trigonal CdZn7O8 in P3m1, no. 156 was studied in vdW-DF-cx, where its reciprocal of the direction-averaged inverse hole effective mass equals 0.399 mₑ.
orthorhombic YGaO3 in Imma, no. 74 was studied in rMGGAC (remark: doubtful), where its reciprocal of the direction-averaged inverse hole effective mass equals 1.154 mₑ.
orthorhombic Ba2ZnO3 in Immm, no. 71 (under uniaxial strain of +2% in the [100] direction, other dimensions fixed) was studied in GLLB-SC (remark: doubtful), where its reciprocal of the direction-averaged inverse hole effective mass equals 1.833 mₑ.
triclinic C6H18N8O6Te2 in P-1, no. 2 was studied in r2SCAN+D3(BJ) (remark: doubtful), where its reciprocal of the direction-averaged inverse hole effective mass equals 5.694 mₑ.
Within GGA-PBEsol, cubic Rb2MgCaF6 in Fm-3m, no. 225 (remark: doubtful) is found to have a reciprocal of the direction-averaged inverse hole effective mass of 3.168 mₑ.
monoclinic La4SnPbO10 in P2/m, no. 10 (ε_[010] = +1.5%, uniaxial) was studied in r2SCAN meta-GGA, where its reciprocal of the direction-averaged inverse hole effective mass equals 1.879 mₑ, its strain energy equals 2.190 meV per atom and its uniaxial stress σ (positive in tension) equals 3.354 GPa.
cubic SrMgYTaO6 in F-43m, no. 216 was studied in vdW-DF-cx, where its reciprocal of the direction-averaged inverse hole effective mass equals 1.116 mₑ.
BaZrPbO5 in C2/c was studied in GGA-PBEsol, where its reciprocal of the direction-averaged inverse hole effective mass equals 0.676 mₑ.
rhombohedral C4Cl3CoO4Ge in R3, no. 146 (at 1 GPa) was studied in rVV10 (remark: doubtful), where its reciprocal of the direction-averaged inverse hole effective mass equals 6.463 mₑ.
Within HSE06 hybrid DFT, monoclinic Cs6GaBAs4 in C2, no. 5 (remark: doubtful) is found to have a reciprocal of the direction-averaged inverse hole effective mass of 1.883 mₑ.
Within r2SCAN meta-GGA, C12H28NiP2Se4 in P21/c (at 4.5 GPa) (remark: doubtful) is found to have a reciprocal of the direction-averaged inverse hole effective mass of 7.402 mₑ.
monoclinic In2AlGa2P4As in Cm, no. 8 (under uniaxial strain of +2.4% in the [100] direction, other dimensions fixed) was studied in r2SCAN meta-GGA, where its reciprocal of the direction-averaged inverse hole effective mass equals 0.220 mₑ, its strain energy equals 5.809 meV per atom and its uniaxial stress σ (positive in tension) equals 3.404 GPa.
tetragonal LaYLu2O6 in P4/mmm, no. 123 was studied in mBEEF, where its reciprocal of the direction-averaged inverse hole effective mass equals 0.770 mₑ.
In2WO6 in I-42m was studied in r2SCAN meta-GGA, where its reciprocal of the direction-averaged inverse hole effective mass equals 1.539 mₑ, its VRH shear modulus G equals 50.04 GPa, its Young's modulus E in the Hill approximation equals 135.4 GPa, its second-order elastic constant C11 equals 190.7 GPa and its second-order elastic constant C12 equals 148.5 GPa.
BaPbMnO4 in I4mm was studied in GGA-PBEsol (remark: doubtful: it relaxed to a cell whose proportions differ from the given one's by over 8%), where its reciprocal of the direction-averaged inverse hole effective mass equals 0.964 mₑ, its highest Γ-point phonon frequency of the simulation cell equals 706.1 cm-1 and its highest spin moment of any atom equals 2.353 μ_B.
Within r2SCAN+rVV10+SOC, monoclinic C2H4O2SSe in Pc, no. 7 (remark: doubtful) is found to have a reciprocal of the direction-averaged inverse hole effective mass of 1.566 mₑ.